hybrid DFT (HSE06) run on diamond cubic elemental silicon, Ru interstitial (Ruᵢ), charge 0, spin 1, about Td symmetry, nucleus: Si with 4 Si at 2.35 to 2.36 Å, 4.73 Å from the atom with the most spin, mean of 4 alike (remark: the isotropic part lacks core polarization) finished: ²⁹Si principal hyperfine coupling constant (smallest in magnitude) = 0.81 MHz, ²⁹Si A-tensor principal component of second-largest magnitude = 1.24 MHz, silicon-29 hyperfine interaction along the principal axis of strongest coupling = 1.24 MHz
hybrid DFT (HSE06) run on 3C-carborundum in F-43m, O–vacancy complex (OC–VSi), 3C polytype, charge -1, spin 1/2, about Cs symmetry, nucleus: Si with 4 C at 1.83 to 1.91 Å, 1.83 Å from the atom with the most spin, mean of 2 alike (remark: the isotropic part lacks core polarization) finished: ²⁹Si principal hyperfine coupling constant (smallest in magnitude) = 28.8 MHz, ²⁹Si A-tensor principal component of second-largest magnitude = 30.1 MHz, silicon-29 hyperfine interaction along the principal axis of strongest coupling = 32.4 MHz
hybrid DFT (HSE06) run on low quartz (silicon dioxide), N–P complex (NO–PSi), charge -1, spin 1/2, about C1 symmetry, nucleus: Si with 4 O at 1.60 to 1.62 Å, 2.99 Å from the atom with the most spin (remark: this charge is never the stable one; the isotropic part lacks core polarization) finished: ²⁹Si principal hyperfine coupling constant (smallest in magnitude) = 8.85 MHz, ²⁹Si A-tensor principal component of second-largest magnitude = 9.55 MHz, silicon-29 hyperfine interaction along the principal axis of strongest coupling = 10.8 MHz
hybrid DFT (HSE06) run on beta-trisilicon tetranitride in P6₃/m, substitutional Cr impurity at the Si site (CrSi), charge -1, spin 3/2, about Cs symmetry, nucleus: Si with 4 N at 1.70 to 1.75 Å, 3.13 Å from the atom with the most spin, mean of 2 alike (remark: the isotropic part lacks core polarization) finished: ²⁹Si principal hyperfine coupling constant (smallest in magnitude) = -9.12 MHz, ²⁹Si A-tensor principal component of second-largest magnitude = -9.35 MHz, silicon-29 hyperfine interaction along the principal axis of strongest coupling = -11.9 MHz